Task: estimate the TASK result for monoclinic NaPS2 in C2/c (remark: doubtful).
Answer: CBM effective mass 0.81 m0

Task: estimate the r²SCAN+SOC result for tetragonal HfNb2N (hafnium niobium nitride) in P4/nmm.
Answer: volume per atom 15.1 Å³/atom

Task: estimate the r²SCAN+rVV10 result for orthorhombic Zr2PtPd intermetallic in Cmmm.
Answer: heat of formation -0.81 eV/atom

Q: What does PBEsol give for trigonal Hf2VSe4Te2 in P3m1 (remark: doubtful: it includes the strain energy of another functional's geometry)?
A: The heat of formation is -0.92 eV/atom.